With PBE, we obtain for BaP2N4 (Imm2) a magnetic moment per atom of 0.00 μB/atom. With r2SCAN, we obtain for ferroelectric LiNbO3 a magnetic moment per atom of 0.00 μB/atom. With r²SCAN+U, we obtain for CsFeO2 (Pca21) a magnetic moment per atom of 0.00 μB/atom. With PBE, we obtain for KH2F2(BF4) (C2) a magnetic moment per atom of 0.00 μB/atom. With r2SCAN, we obtain for KIrBi4 (I4/mcm) a magnetic moment per atom of 0.00 μB/atom. With rev-vdW-DF2, we obtain for Cs2LiGaP2 (Ibam) a magnetic moment per atom of 0.00 μB/atom. Calculations on Mg3B4 (P6/mmm) with r2SCAN yield a magnetic moment per atom of 0.00 μB/atom. Calculations on Cs2LiAlF6 (Fm-3m) with PBE0 yield a magnetic moment per atom of 0.00 μB/atom. Calculations on Cs3CoO4 (I-42m) with r2SCAN yield a magnetic moment per atom of 0.00 μB/atom. Calculations on CaEuSi2N4 (I-4) with r2SCAN yield a magnetic moment per atom of 0.88 μB/atom. Calculations on Rb3PdH5 (P4/mbm) with PBE yield a magnetic moment per atom of 0.00 μB/atom. Calculations on GaV3O6 (P1) with r²SCAN+U+rVV10 yield a magnetic moment per atom of 0.00 μB/atom. With r²SCAN+rVV10, we obtain for Cs3AgAu2Sb2 (C2/m) a magnetic moment per atom of 0.00 μB/atom. With r2SCAN, we obtain for CsRb5O3 (Amm2) a magnetic moment per atom of 0.00 μB/atom. With r2SCAN, we obtain for Rb2LaNb2O7 (Cmcm) a magnetic moment per atom of 0.00 μB/atom. With r2SCAN, we obtain for Ba2PN3 (Cmcm) a magnetic moment per atom of 0.00 μB/atom. With PBE, we obtain for CsLiS (P4/nmm) a magnetic moment per atom of 0.00 μB/atom. Calculations on Li2CrO3 (P-1) with r²SCAN+U (remark: the magnetic order is undecided) yield a magnetic moment per atom of 0.11 μB/atom. Calculations on AgAl3Te5 (P-4) with r²SCAN+rVV10 yield a magnetic moment per atom of 0.00 μB/atom. Calculations on B2 NaH with r2SCAN yield a magnetic moment per atom of 0.00 μB/atom. Calculations on Pd3Pb2S2 (Pmna) with PBE yield a magnetic moment per atom of 0.00 μB/atom. Calculations on Sr2Fe3As4 (Ibam) with r2SCAN yield a magnetic moment per atom of 0.26 μB/atom. With PBE, we obtain for GaVMoO7 (Pm) a magnetic moment per atom of 0.00 μB/atom. With r2SCAN, we obtain for LiNi3B2 (P6222) a magnetic moment per atom of 0.00 μB/atom.